Relaxed structures from a DFT study of interstitial C at the threading screw (c-type) dislocation in AlN (P63mc)

They can include metastable forms and reference structures, such as a clean host or a free molecule. Learned potentials proposed many of the starting structures, and made any amorphous part.

The defect in the dipole's cell (Al336CN336, charge +2), relaxed in r2SCAN:
673
Lattice="17.0646 -18.8737 2.4891 20.2065 18.8737 -2.4891 0 0 9.9566" pbc="T T T"
N 17.371 11.687 -1.384
N 26.646 11.672 -1.409
N 15.842 14.369 -1.439
N 20.463 11.687 -1.238
N 23.557 11.685 -1.246
N 18.922 14.399 -1.173
Al 14.228 9.899 -1.058
N 22.019 14.396 -1.091
Al 15.795 12.567 -0.908
N 20.473 17.104 -0.872
Al 15.793 7.228 -0.841
Al 17.345 9.892 -0.801
Al 26.666 9.877 -0.849
Al 18.887 7.194 -0.651
Al 25.101 7.19 -0.701
Al 20.449 9.885 -0.67
Al 23.557 9.885 -0.685
Al 18.905 12.579 -0.677
Al 25.122 12.574 -0.682
Al 17.331 4.506 -0.553
Al 21.993 7.19 -0.602
Al 22.014 12.579 -0.603
Al 17.357 15.264 -0.619
Al 23.539 4.497 -0.458
Al 20.471 15.272 -0.455
Al 20.43 4.499 -0.442
Al 18.878 1.808 -0.212
Al 21.975 1.805 -0.175
Al 25.088 1.801 -0.215
N 4.926 4.513 -0.133
Al 32.942 0.773 -0.039
Al 1.84 0.879 0.041
C 30.241 1.406 0.004
Al 4.922 0.882 0.058
Al 36.026 0.86 0.062
N 7.988 4.626 0.074
Al 14.106 -0.927 0.203
Al 23.512 -0.884 0.171
Al 7.954 0.927 0.228
N 9.341 2.085 0.159
N 32.776 4.453 0.278
Al 26.591 -0.889 0.371
N 9.6 7.222 0.383
Al 15.759 -3.585 0.503
Al 6.468 3.599 0.455
N 11.154 9.912 0.521
N 11.066 -4.516 0.605
N 29.773 -4.479 0.618
Al 25.055 -3.588 0.561
N 11.161 4.519 0.57
Al 11.065 1.497 0.664
N 12.708 7.219 0.739
Al 12.662 -3.537 0.83
N 29.655 4.531 0.82
Al 7.984 6.357 0.788
N 14.255 9.912 0.843
Al 26.608 -6.312 0.883
Al 28.105 -3.687 0.936
N 31.402 -1.861 0.896
Al 9.454 3.781 0.863
N 28.164 7.197 0.944
Al 29.686 -1.395 0.986
N 12.869 1.968 1.029
N 15.81 12.61 0.991
N 7.983 -4.496 1.052
N 14.274 4.561 1.088
Al 11.118 6.314 1.148
N 15.81 7.217 1.06
N 17.357 9.904 1.099
N 26.627 9.873 1.051
Al 11.132 -6.295 1.192
Al 29.736 -6.288 1.228
N 9.568 -1.742 1.212
Al 31.25 3.72 1.178
N 26.576 4.504 1.24
N 18.891 7.184 1.249
N 25.065 7.188 1.196
N 20.447 9.891 1.23
N 23.537 9.891 1.215
N 18.91 12.604 1.221
N 25.094 12.591 1.22
N 4.91 -4.483 1.328
N 30.473 1.865 1.27
N 17.332 4.475 1.346
N 21.982 7.181 1.299
Al 12.671 9.007 1.291
N 22.002 12.598 1.297
N 17.366 15.318 1.274
Al 9.572 -8.998 1.352
Al 31.328 -3.639 1.449
N 23.511 4.477 1.442
Al 29.75 6.328 1.365
Al 14.227 11.697 1.416
N 20.466 15.304 1.443
Al 9.569 -3.622 1.506
N 6.443 -1.78 1.506
N 34.432 -1.76 1.491
Al 12.698 3.686 1.548
N 20.422 4.473 1.459
Al 28.212 8.993 1.509
Al 8.019 -6.306 1.559
N 3.367 -1.774 1.628
N 15.753 1.747 1.585
N 27.834 1.779 1.592
Al 14.23 6.349 1.56
Al 15.783 9.011 1.592
Al 15.792 14.38 1.632
N 18.854 1.767 1.689
N 21.937 1.769 1.725
N 24.961 1.767 1.683
Al 26.632 6.321 1.717
Al 25.095 8.989 1.745
Al 17.343 11.688 1.694
Al 26.653 11.652 1.675
Al 28.118 3.65 1.776
Al 17.322 6.298 1.807
Al 18.887 8.989 1.782
Al 21.993 8.988 1.837
Al 20.452 11.681 1.838
Al 23.557 11.681 1.833
Al 6.478 -3.613 1.901
N 1.827 0.923 1.939
N 32.876 0.981 1.912
Al 15.757 3.606 1.914
Al 20.427 6.294 1.926
Al 23.531 6.298 1.904
Al 18.909 14.375 1.9
Al 3.372 -3.604 2.042
N 17.289 -0.934 2.003
N 20.41 -0.927 2.01
N 4.92 0.929 1.962
N 35.996 0.932 1.952
Al 22.016 14.374 1.986
N 14.083 -0.982 2.123
N 23.516 -0.931 2.075
Al 32.889 -0.887 2.064
N 7.957 0.938 2.092
Al 18.86 3.6 2.09
Al 21.96 3.601 2.133
Al 25.055 3.61 2.053
Al 7.9 -0.89 2.202
Al 10.685 -0.725 2.19
Al 14.118 0.946 2.19
Al 20.474 17.064 2.208
N 18.877 -14.375 2.304
N 18.861 -3.615 2.274
N 21.975 -3.614 2.301
Al 1.826 -0.912 2.322
Al 4.913 -0.912 2.304
N 26.594 -0.943 2.256
Al 35.997 -0.912 2.281
Al 17.291 0.907 2.348
Al 29.213 0.863 2.316
N 15.736 -14.387 2.406
N 20.424 -6.297 2.447
N 15.744 -3.625 2.398
Al 20.388 0.907 2.401
Al 23.449 0.908 2.431
Al 26.402 0.899 2.432
N 10.979 0.993 2.424
N 6.484 3.624 2.361
N 17.315 -11.697 2.51
N 20.431 -11.678 2.471
N 18.872 -8.994 2.52
N 21.981 -8.974 2.548
N 17.313 -6.306 2.5
N 23.54 -6.296 2.544
N 25.084 -3.617 2.461
N 23.528 -11.636 2.588
N 15.763 -9.014 2.643
Al 3.381 1.784 2.637
N 14.196 -11.699 2.718
N 25.102 -8.977 2.724
N 14.205 -6.351 2.702
N 12.635 -3.692 2.735
Al 15.728 -1.773 2.736
Al 18.849 -1.787 2.683
Al 21.95 -1.79 2.716
N 29.619 -0.907 2.704
Al 6.453 1.788 2.748
Al 34.456 1.771 2.686
N 9.559 3.702 2.721
N 8.029 6.335 2.688
Al 17.335 -15.297 2.838
Al 20.438 -15.293 2.824
N 26.65 -6.296 2.781
N 28.18 -3.613 2.827
N 12.642 -9.008 2.91
Al 20.411 -4.483 2.929
Al 25.036 -1.796 2.853
Al 31.386 1.853 2.923
Al 4.923 4.489 2.942
Al 14.219 -15.318 3.027
Al 18.886 -12.598 3.019
Al 17.316 -4.485 2.977
Al 23.508 -4.488 3.023
Al 9.499 1.855 3.02
N 31.352 3.691 3.046
N 11.159 6.289 3.049
Al 15.784 -12.605 3.14
Al 21.98 -12.583 3.061
N 11.074 -11.697 3.058
Al 17.336 -9.904 3.147
Al 20.429 -9.888 3.102
Al 18.875 -7.189 3.077
Al 21.968 -7.179 3.102
N 11.085 -6.316 3.092
N 29.772 -6.257 3.129
Al 23.517 -9.863 3.212
Al 15.787 -7.213 3.203
Al 14.237 -4.547 3.185
Al 28.109 -1.802 3.224
Al 7.985 4.529 3.206
N 12.706 8.988 3.192
Al 14.233 -9.899 3.345
N 9.534 -9.004 3.251
Al 25.067 -7.187 3.273
Al 26.591 -4.503 3.281
Al 12.724 -1.968 3.321
Al 32.961 4.545 3.344
N 29.736 6.293 3.262
N 14.263 11.687 3.317
Al 12.678 -12.588 3.43
N 9.43 -3.732 3.375
N 31.328 -3.527 3.351
N 12.665 3.525 3.445
N 28.19 8.979 3.409
Al 26.633 -9.866 3.457
Al 12.68 -7.21 3.493
N 7.96 -6.339 3.46
N 14.245 6.279 3.455
Al 9.567 7.202 3.454
N 15.805 8.984 3.491
N 15.852 14.359 3.526
Al 28.182 -7.174 3.562
N 28.087 3.732 3.636
N 26.605 6.323 3.618
N 25.08 8.986 3.646
Al 11.12 9.895 3.601
N 17.371 11.676 3.593
N 26.637 11.661 3.575
Al 11.125 -9.898 3.662
Al 11.102 -4.523 3.67
Al 29.726 -4.475 3.689
Al 11.074 4.505 3.67
N 17.342 6.27 3.706
N 18.903 8.974 3.682
N 21.997 8.976 3.738
N 20.466 11.679 3.738
N 23.555 11.689 3.733
N 6.437 -3.58 3.811
N 10.969 -1.374 3.793
N 15.778 3.563 3.805
N 20.438 6.27 3.826
N 23.53 6.272 3.806
Al 12.66 7.199 3.83
N 18.942 14.373 3.797
Al 9.568 -7.214 3.855
N 3.351 -3.575 3.941
N 29.708 1.432 3.925
Al 29.755 4.527 3.885
Al 14.224 9.888 3.922
N 22.027 14.394 3.886
Al 31.278 -1.778 4.036
N 32.866 -0.784 3.966
N 18.876 3.571 3.989
N 21.974 3.569 4.033
N 25.07 3.574 3.961
Al 28.211 7.205 4.019
N 7.917 -0.868 4.051
N 14.109 0.863 4.104
Al 14.188 4.489 4.141
Al 15.769 7.194 4.138
Al 26.658 9.875 4.135
Al 15.797 12.557 4.071
N 20.499 17.091 4.106
Al 7.973 -4.598 4.168
Al 9.295 -2.06 4.192
N 1.815 -0.877 4.22
N 4.898 -0.876 4.204
N 35.986 -0.868 4.173
N 17.295 0.873 4.241
Al 17.338 9.879 4.178
N 20.411 0.877 4.301
N 23.507 0.876 4.333
N 26.562 0.879 4.301
Al 12.43 1.76 4.253
Al 26.594 4.595 4.345
Al 18.876 7.187 4.326
Al 25.08 7.217 4.282
Al 20.446 9.879 4.308
Al 23.549 9.892 4.295
Al 18.911 12.562 4.301
Al 25.122 12.578 4.297
Al 4.91 -4.505 4.407
Al 27.966 2.046 4.407
Al 17.3 4.494 4.422
Al 21.983 7.191 4.378
Al 22.014 12.578 4.376
Al 17.387 15.225 4.352
Al 34.414 -1.807 4.538
N 3.406 1.814 4.535
Al 20.415 4.497 4.536
Al 23.52 4.504 4.519
Al 20.481 15.262 4.523
Al 6.447 -1.81 4.644
N 15.796 -1.83 4.631
N 18.882 -1.814 4.582
N 21.994 -1.812 4.617
N 6.539 1.813 4.649
Al 15.689 1.802 4.603
N 34.454 1.844 4.582
N 17.33 -15.257 4.736
N 20.44 -15.259 4.724
Al 3.368 -1.81 4.713
N 20.432 -4.5 4.829
N 25.132 -1.81 4.753
Al 18.84 1.807 4.76
Al 21.948 1.81 4.813
Al 25.031 1.826 4.808
N 4.953 4.504 4.845
N 14.217 -15.249 4.915
N 18.885 -12.577 4.918
N 17.324 -4.513 4.876
N 23.551 -4.496 4.924
N 9.72 1.863 4.878
N 15.77 -12.579 5.038
N 21.994 -12.565 4.962
N 17.331 -9.901 5.047
N 20.438 -9.882 5.003
N 18.88 -7.198 4.977
N 21.991 -7.184 5.003
Al 1.854 0.885 5.015
Al 4.96 0.881 5.046
Al 36.036 0.888 5.01
Al 17.357 -17.087 5.121
N 23.545 -9.866 5.112
N 15.786 -7.236 5.102
N 14.262 -4.626 5.08
N 28.315 -1.816 5.139
Al 17.333 -0.885 5.076
Al 20.423 -0.886 5.088
N 8.069 4.523 5.096
N 14.212 -9.888 5.242
N 25.104 -7.19 5.172
N 26.656 -4.509 5.176
N 12.908 -2.086 5.155
Al 14.295 -0.93 5.229
Al 23.526 -0.885 5.153
Al 8.15 0.922 5.156
Al 33.009 0.898 5.168
N 32.92 4.598 5.228
N 12.663 -12.552 5.318
Al 26.644 -0.871 5.333
Al 18.895 -14.393 5.382
N 26.668 -9.874 5.356
N 12.648 -7.221 5.395
Al 18.875 -3.582 5.353
Al 21.972 -3.582 5.381
N 9.614 7.209 5.352
Al 15.801 -14.397 5.483
Al 20.436 -11.686 5.549
N 28.225 -7.183 5.462
Al 20.426 -6.28 5.526
Al 15.783 -3.6 5.464
Al 6.493 3.583 5.451
N 11.155 9.903 5.5
Al 17.346 -11.698 5.589
N 11.093 -9.905 5.563
Al 18.885 -8.988 5.598
Al 21.976 -8.975 5.63
Al 17.336 -6.291 5.574
Al 23.525 -6.28 5.625
N 11.087 -4.518 5.57
N 29.792 -4.488 5.593
Al 25.067 -3.581 5.55
Al 11.182 -1.505 5.648
N 11.182 4.511 5.563
Al 23.52 -11.665 5.676
Al 15.801 -9.007 5.722
Al 29.884 1.379 5.678
N 31.533 2.006 5.691
N 12.705 7.205 5.726
Al 14.253 -11.674 5.787
Al 25.078 -8.982 5.803
N 9.538 -7.215 5.755
Al 14.266 -6.356 5.796
Al 9.589 3.532 5.785
N 29.711 4.519 5.772
Al 8.025 6.3 5.759
N 14.256 9.902 5.821
Al 26.621 -6.3 5.862
Al 12.795 -3.781 5.865
Al 28.148 -3.643 5.901
N 31.409 -1.838 5.921
N 28.182 7.194 5.921
Al 12.683 -9.002 5.989
N 9.376 -1.971 6.005
Al 31.404 3.842 6.006
N 14.262 4.49 6.024
N 15.804 7.196 6.033
N 26.643 9.888 6.034
N 15.822 12.588 5.969
Al 11.134 -11.684 6.139
N 7.971 -4.561 6.072
Al 11.116 6.292 6.139
N 17.359 9.89 6.076
Al 11.13 -6.311 6.158
Al 29.737 -6.293 6.212
N 12.674 1.734 6.197
N 26.643 4.478 6.248
N 18.896 7.18 6.227
N 25.087 7.18 6.182
N 20.454 9.884 6.209
N 23.547 9.889 6.196
N 18.922 12.585 6.201
N 25.108 12.599 6.196
Al 9.575 -8.999 6.328
N 4.912 -4.477 6.306
Al 29.722 -1.357 6.309
N 28.237 1.799 6.33
N 17.336 4.478 6.325
Al 29.769 6.318 6.34
N 21.993 7.175 6.279
Al 12.672 8.997 6.27
N 22.012 12.594 6.276
N 17.4 15.269 6.253
Al 31.338 -3.666 6.435
N 34.5 -1.83 6.424
N 20.438 4.47 6.437
N 23.544 4.462 6.42
Al 14.231 11.688 6.393
N 20.481 15.293 6.423
Al 9.548 -3.687 6.535
N 6.492 -1.751 6.54
N 15.807 1.775 6.507
Al 12.677 3.616 6.478
Al 14.225 6.303 6.513
Al 28.223 8.994 6.487
Al 8.013 -6.346 6.561
N 3.389 -1.773 6.614
Al 15.781 8.995 6.566
Al 15.812 14.356 6.615
N 18.884 1.77 6.661
N 21.993 1.767 6.71
N 25.13 1.752 6.699
Al 26.66 6.311 6.708
Al 25.11 8.991 6.726
Al 17.35 11.675 6.672
Al 26.678 11.681 6.652
Al 28.226 3.628 6.76
Al 17.326 6.297 6.785
Al 18.892 8.984 6.76
Al 22.002 8.984 6.817
Al 20.462 11.674 6.818
Al 23.571 11.683 6.811
Al 6.486 -3.607 6.881
N 1.874 0.921 6.913
N 4.972 0.93 6.941
N 36.105 0.918 6.902
Al 15.767 3.61 6.891
Al 20.435 6.291 6.904
Al 23.546 6.291 6.883
Al 18.928 14.353 6.882
N 17.361 -17.052 7.014
Al 3.379 -3.603 7.024
N 17.335 -0.932 6.982
N 20.437 -0.925 6.988
N 23.552 -0.93 7.047
N 33.241 0.79 7.003
Al 25.1 3.605 7.046
Al 22.033 14.371 6.964
Al 33.018 -0.999 7.09
N 14.291 -0.944 7.094
N 8.173 0.978 7.077
Al 18.873 3.602 7.065
Al 21.983 3.6 7.116
Al 8.126 -0.946 7.151
N 26.688 -0.946 7.211
Al 36.028 -0.924 7.247
Al 11.578 0.704 7.181
Al 14.355 0.884 7.201
Al 20.495 17.057 7.182
N 18.897 -14.373 7.283
N 18.877 -3.613 7.254
N 21.987 -3.61 7.28
Al 1.848 -0.913 7.299
Al 4.953 -0.91 7.288
Al 17.337 0.91 7.322
N 6.507 3.622 7.346
N 15.779 -14.37 7.387
N 20.432 -6.298 7.426
N 15.767 -3.626 7.37
N 25.098 -3.607 7.444
N 11.263 -1.012 7.417
Al 20.426 0.909 7.378
Al 23.54 0.908 7.406
Al 26.712 0.925 7.379
N 17.331 -11.688 7.489
N 20.445 -11.681 7.451
N 18.881 -8.993 7.499
N 21.992 -8.982 7.529
N 17.323 -6.307 7.476
N 23.546 -6.294 7.524
N 23.554 -11.667 7.573
N 15.776 -9 7.622
Al 3.418 1.784 7.612
Al 31.809 1.849 7.558
N 14.227 -11.656 7.688
N 25.107 -8.985 7.701
N 14.222 -6.336 7.696
N 12.692 -3.707 7.724
Al 18.878 -1.785 7.665
Al 21.976 -1.784 7.694
Al 6.53 1.771 7.683
Al 34.641 1.752 7.707
N 9.618 3.687 7.691
N 8.043 6.347 7.651
Al 17.358 -15.292 7.821
Al 20.457 -15.294 7.803
N 26.653 -6.303 7.756
N 28.193 -3.623 7.79
Al 15.8 -1.789 7.757
Al 25.083 -1.771 7.816
N 12.648 -8.997 7.89
Al 20.423 -4.483 7.908
N 31.346 3.65 7.883
Al 4.935 4.484 7.925
Al 14.264 -15.275 8.004
Al 18.897 -12.596 7.997
Al 21.993 -12.592 8.044
N 11.094 -11.685 8.045
Al 17.331 -4.489 7.952
Al 23.518 -4.482 8.002
Al 12.749 -1.861 8.024
N 11.164 6.313 8.04
Al 15.799 -12.588 8.112
Al 17.344 -9.898 8.127
Al 20.436 -9.89 8.081
Al 18.882 -7.189 8.055
Al 21.975 -7.182 8.081
N 11.09 -6.292 8.059
N 29.772 -6.273 8.111
N 29.774 -1.043 8.061
Al 8.014 4.544 8.135
Al 23.529 -9.882 8.19
N 9.54 -8.988 8.23
Al 15.799 -7.205 8.191
Al 25.07 -7.192 8.249
Al 14.266 -4.531 8.212
Al 26.601 -4.508 8.248
N 29.736 6.247 8.239
N 12.71 9.003 8.169
Al 14.246 -9.876 8.326
N 31.364 -3.608 8.322
Al 28.122 -1.818 8.278
Al 9.533 1.965 8.282
N 12.821 3.727 8.347
Al 32.916 4.505 8.328
N 14.262 11.696 8.294
Al 12.727 -12.527 8.421
Al 26.635 -9.88 8.434
N 9.581 -3.531 8.431
N 14.286 6.336 8.414
Al 9.569 7.209 8.437
N 28.194 8.964 8.386
Al 12.683 -7.199 8.467
Al 28.182 -7.183 8.541
N 8.001 -6.283 8.456
N 15.815 9.005 8.466
Al 11.128 -9.886 8.643
Al 11.148 4.523 8.629
N 26.639 6.259 8.601
N 25.094 8.971 8.623
Al 11.12 9.899 8.578
Al 11.172 -4.506 8.668
Al 29.736 -4.488 8.664
N 28.186 3.497 8.66
N 17.354 6.282 8.687
N 18.908 8.98 8.661
N 22.001 8.976 8.716
Al 9.585 -7.196 8.845
N 6.469 -3.566 8.772
N 11.286 1.367 8.772
N 15.81 3.577 8.801
N 20.447 6.272 8.804
N 23.54 6.264 8.78
Al 12.678 7.217 8.795
N 3.371 -3.576 8.922
N 32.969 -0.975 8.942
N 25.085 3.556 8.937
Al 29.806 4.469 8.865
Al 31.331 -1.829 8.956
N 14.336 0.864 9.047
N 18.895 3.572 8.965
N 21.988 3.569 9.013
Al 28.219 7.185 9.002
Al 8.055 -4.491 9.126
N 8.134 -0.864 9.066
N 36.007 -0.888 9.149
Al 14.272 4.599 9.141
Al 9.805 -1.764 9.223
N 1.837 -0.882 9.198
N 4.953 -0.876 9.181
N 17.353 0.874 9.221
N 31.27 1.226 9.171
Al 12.957 2.059 9.174
N 26.673 0.842 9.268
N 20.435 0.875 9.274
N 23.536 0.867 9.295
Al 26.656 4.497 9.309
Al 4.942 -4.496 9.382
Al 34.464 -1.866 9.542
N 3.378 1.814 9.51
Al 6.554 -1.804 9.56
N 18.858 -1.813 9.566
N 21.98 -1.812 9.594
N 6.458 1.829 9.577
Al 15.801 1.808 9.646
N 34.451 1.792 9.586
N 17.341 -15.26 9.723
N 20.454 -15.258 9.702
Al 3.403 -1.81 9.684
N 15.719 -1.815 9.659
N 25.1 -1.813 9.719
Al 28.202 1.802 9.665
N 20.421 -4.499 9.808
N 14.223 -15.284 9.901
N 18.886 -12.574 9.897
N 21.999 -12.569 9.943
N 17.3 -4.505 9.855
N 23.538 -4.5 9.901
N 12.535 -1.865 9.883
N 15.768 -12.581 10.013
N 17.322 -9.894 10.027
N 20.434 -9.881 9.982
N 18.87 -7.194 9.956
N 21.984 -7.184 9.98
Al 17.414 -17.093 10.102
N 23.543 -9.867 10.087
N 15.76 -7.209 10.088
N 25.095 -7.198 10.148
N 14.183 -4.527 10.102
N 26.629 -4.539 10.146
N 28.14 -1.919 10.143
Al 17.297 -0.883 10.065
Al 20.41 -0.886 10.066
N 14.206 -9.891 10.226
N 12.667 -12.575 10.322
N 26.667 -9.871 10.335
Al 18.861 -3.581 10.331
Al 18.904 -14.391 10.361
N 12.633 -7.214 10.365
N 28.22 -7.181 10.443
Al 21.962 -3.582 10.358
Al 15.8 -14.395 10.463
Al 20.438 -11.687 10.528
N 11.088 -9.911 10.541
Al 20.42 -6.279 10.504
Al 17.342 -11.696 10.566
Al 23.526 -11.666 10.646
Al 18.881 -8.986 10.577
Al 21.974 -8.976 10.605
Al 17.324 -6.284 10.558
Al 23.519 -6.283 10.601
Al 15.788 -8.993 10.703
N 9.541 -7.21 10.742
Al 14.252 -11.682 10.778
Al 25.074 -8.985 10.78
Al 14.224 -6.303 10.768
Al 12.677 -8.996 10.967
Al 11.126 -11.695 11.115
N 17.343 -17.067 12.002
